{"compound": "GeSi13", "space_group": "R3m", "system": "neutral Si vacancy (site 9 of 13), 42-atom cell", "method": "DFT (PBEsol)", "remark": "doubtful: a label or description may not fit the structure that was computed", "total spin moment ms of the cell [μB]": 0.222, "largest atomic spin magnetic moment [μB]": 0.023}
{"compound": "Fe5Co3B8", "space_group": "Pmm2, orthorhombic", "method": "DFT (PBEsol)", "density of states within about 0.4 eV of the Fermi energy [states/eV per atom]": 0.714, "spin polarization near the Fermi level [%]": -29.98, "largest atomic spin magnetic moment [μB]": 1.201}
{"compound": "Y3Sc2AlN6(010) slab", "space_group": "C2/m, monoclinic", "system": "4.9 Å film", "method": "PET-OMat-S (machine-learned potential)", "surface energy σ [J m-2]": 2.38}
{"compound": "HfZrSe3Te", "space_group": "Pm, monoclinic", "system": "neutral Te monovacancy (V_Te) (next to 2 Hf and 1 Zr), 24-atom cell", "method": "rVV10", "remark": "doubtful: the moment doesn't fit the electron count, so bands are partly filled on this k-mesh", "calculated energy gap between occupied and unoccupied states [eV]": 0.000}
{"compound": "SrCaRh2Ge2", "space_group": "P4mm", "system": "Ta substituting for Ca, 1 in 4", "method": "DFT (r2SCAN)", "unit-cell parameter a [Å]": 4.131, "cell parameter along the c axis [Å]": 7.492, "⟨dNN⟩ (dopant site, 8-fold coordination) [Å]": 2.755, "relative change in volume per atom [%]": -2.111}
{"compound": "V2W3N5", "space_group": "Cm, monoclinic", "system": "neutral N monovacancy (v_N) (site 4 of 5), 30-atom cell", "method": "HSEsol", "density of states within about 0.4 eV of the Fermi energy [states/eV per atom]": 0.279}
{"compound": "Sc4SbTe4", "space_group": "C2/m", "method": "DFT (PBEsol)", "calculated electronic band gap [eV]": 0.00}
{"compound": "SrAg2GaSi", "space_group": "I4mm", "system": "(100) surface, 6.7 Å film", "method": "HISS", "calculated electronic band gap [eV]": 0.00}
{"compound": "CaNi2O5", "space_group": "Pmmn, orthorhombic", "system": "Pt replacing Ni (Pt_Ni), 1 in 8", "method": "DFT (PBEsol)", "density of states within about 0.4 eV of the Fermi energy [states/eV per atom]": 0.528, "spin polarization near the Fermi level [%]": -11.82, "total spin moment ms of the cell [μB]": 5.32, "largest atomic spin magnetic moment [μB]": 0.628}
{"compound": "Pd3Sn4(10-11) slab", "space_group": "R-3m, rhombohedral", "system": "11.0 Å film", "method": "DFT (PBEsol)", "vacuum work function [eV]": 4.40}
{"compound": "Ta8Zn(100) slab", "space_group": "I4/mmm, tetragonal", "system": "9.6 Å film", "method": "DFT (PBEsol)", "surface energy σ [J m-2]": 3.04}
{"compound": "Sr4IrPd(001) slab", "space_group": "C2/c, monoclinic", "system": "9.6 Å film", "method": "hybrid DFT (HSE06)", "density of states within about 0.2 eV of the Fermi energy [states/eV per atom]": 0.549}
{"compound": "La2NiCuGe2(11-20) slab", "space_group": "P-6m2, hexagonal", "system": "6.2 Å film", "method": "HISS+SOC", "density of states within about 0.2 eV of the Fermi energy [states/eV per atom]": 0.483}
{"compound": "CeAgAs2", "space_group": "P4/nmm, tetragonal", "method": "DFT (PBEsol)", "enthalpy of formation [eV atom⁻¹]": -0.79}
{"compound": "KInCl3", "space_group": "R3, rhombohedral", "system": "Ga replacing In (Ga_In) (site 1 of 2), 1 in 8", "method": "hybrid DFT (HSE06)", "calculated largest gap near EF [eV]": 2.869, "calculated energy gap between occupied and unoccupied states [eV]": 2.869}
{"compound": "Nb2AlC MAX phase", "space_group": "P63/mmc", "system": "Y substituting for Nb, 1 in 16", "method": "DFT (r2SCAN)", "substitution energy [eV]": 0.93}